Computed values

The Gd_Zn defect in ZnTe was studied in r2SCAN+rVV10, where its distance between Gd and its nearest neighbor Te in the +1 charge state equals 2.95 Å, its magnitude of the Gd displacement from its lattice site for defect charge +1 equals 2.05 Å, its distance between Gd and its nearest neighbor Zn in the 0 charge state equals 2.82 Å, its magnitude of the Gd displacement from its lattice site for defect charge 0 equals 2.32 Å, its distance between Gd and its nearest neighbor Zn in the -1 charge state equals 2.81 Å and its magnitude of the Gd displacement from its lattice site for defect charge -1 equals 0.29 Å.